YCuOSe in P4/nmm; DFT (r2SCAN); Fröhlich α for holes: 1.9; electron polaron coupling constant α: 0.97